Computed values

DFT-PBEsol gives AuPt2Sr6 (P-31m, No. 162) an average volume per atom of 37.4 Å^3/atom.
DFT-PBEsol gives Hg3Zn2S2Te3 (Imm2) an average volume per atom of 27.8 Å^3/atom.
DFT-r2SCAN gives Sn4ZnSe5 (R-3m, No. 166) an average volume per atom of 25.5 Å^3/atom.
DFT-PBEsol predicts that Pd4MnTi3 (P4/mmm, No. 123) (-0.8% biaxial strain in the (001) plane) has an average volume per atom of 14.3 Å^3/atom.
DFT-r2SCAN gives TaYN2O (P4mm, No. 99) (at 10 GPa) an average volume per atom of 12.6 Å^3/atom.
MACE-MPA-0 (machine-learned potential) predicts that Re3Si (Pm-3n, No. 223) has an average volume per atom of 14.2 Å^3/atom.
rev-vdW-DF2 predicts that ZrSe2O6 (P-3m1) (+3% biaxial strain in the (0001) plane) has an average volume per atom of 16.4 Å^3/atom.
DFT-PBEsol gives Ge2AsP (Amm2, No. 38) an average volume per atom of 18.8 Å^3/atom.
DFT-HSE06 gives Sn4C2TeSe (P-6m2) an average volume per atom of 20.0 Å^3/atom.
vdW-DF-C09 gives AlInCaF6 (P312, No. 149) an average volume per atom of 16.5 Å^3/atom.
DFT-r2SCAN predicts that MgCd4S4Te (Imm2, No. 44) has an average volume per atom of 26.6 Å^3/atom.
SevenNet-0 (machine-learned potential) predicts that Au2CdSnS4 (I-42m) (remark: doubtful: it relaxed to a cell whose proportions differ from the given one's by over 8%) has an average volume per atom of 25.4 Å^3/atom.
PET-OMAD-S (machine-learned potential) gives Hg3SnCd2Te6 (Cm, No. 8) (at 2 GPa) an average volume per atom of 26.5 Å^3/atom.
rMS-RPBEl predicts that SnIn2Au2 (P-3m1, No. 164) has an average volume per atom of 23.7 Å^3/atom.
DFT-PBEsol predicts that RuIrMnTi (F-43m, No. 216) has an average volume per atom of 13.8 Å^3/atom.
DFT-PBEsol predicts that In3AsSb2 (Cm, No. 8) (+0.8% uniaxial strain along [010]) has an average volume per atom of 25.3 Å^3/atom.